- C$_{20}$H$_{10}$F$_{8}$O$_{4}$ in P-1: r2SCAN+rVV10 energy separation ΔE to the next valence band 0.01 eV
- C$_{13}$H$_{12}$N$_{2}$O$_{4}$ in P2$_{1}$: r2SCAN+rVV10 energy separation ΔE to the next valence band 0.00 eV
- C$_{11}$H$_{9}$AuCl$_{3}$N in P-1: r2SCAN+rVV10 energy separation ΔE to the next valence band 0.02 eV
- BaSrTi$_{2}$O$_{6}$ (BST 50/50) in I4mm: DFT-r2SCAN energy separation ΔE to the next valence band 0.10 eV